Calculated properties

We ran r²SCAN+rVV10 on the added Al atom (originally bonded to 5 F) carrying 2 acnac (the surface has 2 F fewer; acnac = 4-iminopent-2-en-2-olate) on α-AlF3(01-12) with one added AlF3 unit (1.92 nm² cell) and found that its Bader partial charge on the aluminum atom is 2.61 e, its sum of the Bader charges of the ligands is -1.60 e, its outward displacement of the Al atom is 0.70 angstrom, its shortest Al–surface bond length is 1.80 angstrom and its CN of Al to the surface (remaining bonds, excluding ligands) is 2.